crystal	space group	case	theory	remark	result
CdTe	-	(V_Te + V_Te) complex, in its lowest form at each charge	r²SCAN	not checked against measurements	relaxation volume in charge state +2 with the Fermi level at the valence band maximum 22.8 Å³; relaxation volume at charge +2, Fermi level at the bottom of the conduction band 48.3 Å³; (dE_f/dε_∥)_min over orientations, (001) biaxial strain, tension positive, q = +2, EF = E_VBM -46 meV/%; upper bound over defect orientations of the formation energy change per unit tensile biaxial strain in the (001) plane, charge +2, Fermi level at VBM -33 meV/%; strain derivative of the defect formation energy for uniaxial stress along [110] (tensile strain positive), charge state +2, EF at the VBM, minimum over defect orientations -33 meV/%; max ∂E_form/∂ε for [110] uniaxial stress, tension positive, maximum taken over orientations, charge state q = +2, εF = VBM -10 meV/%
wurtzite ZnO	P63mc	N on O's site next to interstitial Li, in its lowest form at each charge	HSE	not checked against measurements	defect relaxation volume for q = 0 5.8 Å³; dE_f/dε for biaxial strain in the (001) plane, tension positive, q = 0 -49 meV/%; rate of change of the formation energy with uniaxial-stress tensile strain along [100], q = 0, lowest value over orientations -16 meV/%; strain derivative of the defect formation energy for uniaxial stress along [100] (tensile strain positive), charge state 0, maximum over defect orientations -9 meV/%
InP	-	Mn_In center, in its lowest form at each charge	r²SCAN	-	relaxation volume in charge state -1 with the Fermi level at the valence band maximum -8.2 Å³; relaxation volume at charge -1, Fermi level at the bottom of the conduction band -21.9 Å³; strain derivative of the defect formation energy, dE_f/dε, for biaxial tension in the (001) plane, q = -1, EF at the VBM 32 meV/%; slope of defect formation energy vs. tensile strain, uniaxial stress along [110], charge -1, Fermi level at the valence band edge 16 meV/%
Ta5N6	#193	F bound to the Ta vacancy, the lowest of the inequivalent Ta sites, F next to 2 Ta and 4 N	r²SCAN	the real crystal is probably full of vacancies, unlike this ideal one; rough, from a coarse k-mesh	defect relaxation volume 4.8 Å³
AlN	-	(Ca_Al + Zr_Al) complex, in its lowest form at each charge	r²SCAN	not checked against measurements	relaxation volume in charge state -1 with the Fermi level at the valence band maximum 22.1 Å³; relaxation volume at charge -1, Fermi level at the bottom of the conduction band 15.3 Å³; strain derivative of the defect formation energy, dE_f/dε, for biaxial tension in the (001) plane, q = -1, EF at the VBM -689 meV/%; strain derivative of the defect formation energy for uniaxial stress along [100] (tensile strain positive), charge state -1, EF at the VBM, minimum over defect orientations -264 meV/%; max ∂E_form/∂ε for [100] uniaxial stress, tension positive, maximum taken over orientations, charge state q = -1, εF = VBM -237 meV/%
sinoite (Si2N2O)	-	(Al_Si + V_O) complex, in its lowest form at each charge	DD-r2SCAN	not checked against measurements	relaxation volume in charge state -1 with the Fermi level at the valence band maximum 1.7 Å³; relaxation volume at charge -1, Fermi level at the bottom of the conduction band -8.4 Å³; strain derivative of the defect formation energy, dE_f/dε, for biaxial tension in the (001) plane, q = -1, EF at the VBM 39 meV/%; slope of defect formation energy vs. tensile strain, uniaxial stress along [100], charge -1, Fermi level at the valence band edge 61 meV/%
alpha-Al2O3	R-3c	Mg on Al's site next to Si on Al's site, in its lowest form at each charge	r²SCAN	not checked against measurements	defect relaxation volume for q = 0 0.9 Å³; dE_f/dε for biaxial strain in the (001) plane, tension positive, q = 0 -21 meV/%; strain derivative of the defect formation energy under uniaxial tension along [100], charge state 0 -8 meV/%
4H-SiC	P63mc	vanadium (V, which isn't a vacancy) on Si's site next to interstitial C, in its lowest form at each charge	HSE	not checked against measurements	defect relaxation volume for q = 0 13.6 Å³; dE_f/dε for biaxial strain in the (001) plane, tension positive, q = 0 -486 meV/%; rate of change of the formation energy with uniaxial-stress tensile strain along [100], q = 0, lowest value over orientations -247 meV/%; strain derivative of the defect formation energy for uniaxial stress along [100] (tensile strain positive), charge state 0, maximum over defect orientations -82 meV/%
theta-CuAl2	-	Y_Cu center	r²SCAN	not checked against measurements	defect relaxation volume 28.9 Å³; rate of change of formation energy with (001) in-plane biaxial tensile strain -123 meV/%; minimum ∂E_form/∂ε over orientations, uniaxial tension along [100] with lateral relaxation -56 meV/%; strain derivative of the defect formation energy for uniaxial stress along [100] (tensile strain positive), maximum over defect orientations -21 meV/%
Al	Fm-3m	interstitial He, another low site, He next to 4 Al, 1.72 Å from the nearest ideal Al site	r²SCAN	rough, from a coarse k-mesh	defect relaxation volume 14.5 Å³
ordered Hf0.5Zr0.5O2	#7	(C_O + Y_Hf) complex, an ordered alloy, in its lowest form at each charge	HSE	not checked against measurements	relaxation volume in charge state +1 with the Fermi level at the valence band maximum 11.1 Å³; relaxation volume at charge +1, Fermi level at the bottom of the conduction band 12.9 Å³; strain derivative of the defect formation energy, dE_f/dε, for biaxial tension in the (001) plane, q = +1, EF at the VBM -251 meV/%; slope of defect formation energy vs. tensile strain, uniaxial stress along [100], charge +1, Fermi level at the valence band edge -25 meV/%
TaN	#189	Br bound to the Ta vacancy, the lowest of the inequivalent Ta sites, Br next to 6 N and 1 Ta	r²SCAN	rough, from a coarse k-mesh	defect relaxation volume 6.0 Å³
NiAl	#221	He_i center, another low site, He next to 2 Ni and 4 Al, 1.43 Å from the nearest ideal Ni site	r²SCAN	rough, from a coarse k-mesh	defect relaxation volume 9.7 Å³
Ta	#136	interstitial H diffusion, at the highest saddle for diffusion along [001], H next to 3 Ta	r²SCAN	rough, from a coarse k-mesh	defect relaxation volume 2.9 Å³
cubic Y2O3	#206	(Al_Y + Zr_Y) complex, in its lowest form at each charge	DD-r2SCAN	not checked against measurements	relaxation volume in charge state +2 with the Fermi level at the valence band maximum -18.2 Å³; relaxation volume at charge +2, Fermi level at the bottom of the conduction band -8.9 Å³
GaN	-	(Sc_Ga + H_i) complex, in its lowest form at each charge	DD-r2SCAN	not checked against measurements	relaxation volume in charge state -1 with the Fermi level at the valence band maximum 9.1 Å³; relaxation volume at charge -1, Fermi level at the bottom of the conduction band 3.1 Å³; strain derivative of the defect formation energy, dE_f/dε, for biaxial tension in the (001) plane, q = -1, EF at the VBM -144 meV/%; strain derivative of the defect formation energy for uniaxial stress along [100] (tensile strain positive), charge state -1, EF at the VBM, minimum over defect orientations -52 meV/%; max ∂E_form/∂ε for [100] uniaxial stress, tension positive, maximum taken over orientations, charge state q = -1, εF = VBM -42 meV/%